Simulation summary

compound & case & functional & shortest adsorbate-to-substrate O–Ru bond distance [angstrom] & shortest adsorbate-to-substrate C–Ru bond distance [angstrom] & r$_{max}$(O–C), adsorbate-internal bonds [angstrom] & d(O–H) in the adsorbate [angstrom] \\
\hline
COOH adsorbed on the Ru(0001) surface precovered with 11.8 × 10^14 F atoms/cm² & 1.02 nm² cell & rev-vdW-DF2 & 2.12 & 2.07 & 1.28 & 1.01 \\